Simulation summary

At the SG4 level, a neutral Ti-on-V antisite in Ti2V3Fe (space group R-3m) (24-atom cell) shows a N(E) within ~0.4 eV of E_F of 1.161 states/eV per atom.
According to LDA, Ti4O5 (space group I4/m) has a N(E) within ~0.4 eV of E_F of 0.502 states/eV per atom.